Computed values

InAl3AsSb3 (Amm2); PET-OMat-S (machine-learned potential); formation enthalpy: -0.19 eV atom⁻¹
hexagonal ScAuGe (P6<sub>3</sub>mc), +1% axial strain along [11-20] at fixed cross-section; HSE06 hybrid DFT; D(E) averaged from about 0.2 eV below to about 0.2 eV above E<sub>F</sub>: 0.206 states/eV per atom; total energy per atom referenced to zero strain: 1.168 meV per atom; applied uniaxial stress (σ > 0 for tension): 2.010 GPa
orthorhombic Sr<sub>2</sub>IrRhN<sub>2</sub> (Pmmm); r2SCAN meta-GGA (remark: without LO-TO splitting); ω<sub>max</sub>(Γ): 850 cm⁻¹
tetragonal Sr3AsIBr2 (#123); AFQMC; atomisation energy per atom: 3.717 eV atom⁻¹